First-principles data

[WC] Ni3Au2Zn3 (space group P-4m2), Li substituting for Au (next to 4 Ni and 8 Zn), 12.5% Li (remark: doubtful: the k-mesh, or the interpolation on it, may be too coarse): mean density of states in a window of roughly ±0.4 eV centred on EF = 0.600 states/eV per atom
[LDA] NbNi3 (space group P63/mmc): mean density of states in a window of roughly ±0.4 eV centred on EF = 0.610 states/eV per atom
[r2SCAN] Zr₄NiBi₂ (space group I4/mcm, tetragonal): mean density of states in a window of roughly ±0.4 eV centred on EF = 0.906 states/eV per atom
[HSE03] VCrPd₁₄ (space group P4/mmm, tetragonal), neutral vacancy on the Pd sublattice (v_Pd) (site 4 of 5), 32-atom cell: mean density of states in a window of roughly ±0.4 eV centred on EF = 0.696 states/eV per atom, DOS spin polarization near EF = 37.23 %, maximum local spin moment = 3.442 Bohr magnetons
[PBEsol] La₂Pd₂PAsO₂ (space group P4mm, tetragonal), neutral As-on-P antisite (As_P), 32-atom cell: mean density of states in a window of roughly ±0.4 eV centred on EF = 0.410 states/eV per atom
[BEEF-vdW] La₈P₃NS₃ (space group R3̄m, rhombohedral), Te-on-S substitution (Te_S), 1 in 6: mean density of states in a window of roughly ±0.4 eV centred on EF = 0.669 states/eV per atom
[M11-L] Mg₄Pt₂GaSi (space group P6̄m2, hexagonal): mean density of states in a window of roughly ±0.4 eV centred on EF = 0.172 states/eV per atom
[BEEF-vdW] Sr₂Zn₄InAl₃ (space group P4̄m2, tetragonal), neutral interstitial Al (Alᵢ), 30-atom cell: mean density of states in a window of roughly ±0.4 eV centred on EF = 0.330 states/eV per atom